Q: What does PBEsol give for ordered Mg0.5Zn0.5O [P4/mmm, #123] (uniaxially strained by -1.5% along [100])?
A: The E(ε) − E(0) is 1.869 meV per atom and the axial stress under uniaxial loading (tensile positive) is -4.015 GPa.

Task: estimate the PBEsol result for platinum diphosphide [Pa-3, #205] (at the lattice parameters of PtAs2).
Answer: harmonic mean of the directional hole effective masses 0.208 m0, VRH shear modulus G 90.11 GPa, Hill-averaged Young's modulus 199.4 GPa, elastic tensor component C11 238.8 GPa and elastic tensor component C12 7.38 GPa

Q: What does PET-OMat-S (machine-learned potential) give for Sn2FeNbO6 [Amm2, #38] (remark: without LO-TO splitting)?
A: The highest-frequency Γ mode without LO–TO splitting is 690 1/cm.

Task: estimate the SevenNet-0 (machine-learned potential) result for InGa2ScN4 [P-42m].
Answer: VRH shear modulus G 59.82 GPa, Hill-averaged Young's modulus 157.8 GPa, elastic tensor component C11 187.8 GPa, elastic tensor component C12 119.2 GPa, elastic tensor component C13 121.8 GPa and elastic tensor component C33 206.8 GPa

Q: What does PBEsol give for Ti2WNiSi4 [Pm, #6]?
A: The V/N is 13.7 A^3/atom.

Q: What does r²SCAN give for CrTaN2 [Cm, #8] (remark: not the ground state; doubtful: it includes the strain energy of another functional's geometry)?
A: The formation energy is -0.65 eV atom⁻¹.

Q: What does SCAN give for CaPbZrTiO6 [Pm, #6] (remark: doubtful)?
A: The m_e* is 1.08 m0.

Task: estimate the rev-vdW-DF2 result for WSbI [P-6m2, #187].
Answer: V/N 24.1 A^3/atom